Computed values

With PET-OMat-S (machine-learned potential), we obtain for MoFePt2 in P4/mmm a Voigt–Reuss–Hill shear modulus of 109.2 GPa, a Young's modulus E in the Hill approximation of 279.7 GPa, a C11 of 414.1 GPa, a C12 of 57.64 GPa, a C13 of 159.2 GPa and a C33 of 336.0 GPa.

Calculations on Nb₂Co₂SiGe in P2₁/m (2/2 superlattice) with MACE-MPA-0 (machine-learned potential) yield a Voigt–Reuss–Hill shear modulus of 101.1 GPa, a Young's modulus E in the Hill approximation of 264.4 GPa, a highest Γ-point phonon frequency of the simulation cell of 417.0 1/cm, a ν_VRH of 0.307, a speed of sound (longitudinal, polycrystalline) of 6.710 km s⁻¹ and a polycrystalline shear wave velocity of 3.541 km s⁻¹.